Li4TiSnO6 [C2/m] by RPA@r²SCAN (remark: doubtful: the cell and its end members may not have kept one structure) -> formation energy referenced to the Cmmm phases of Li2SnO3 and Li2TiO3 25.00 meV per atom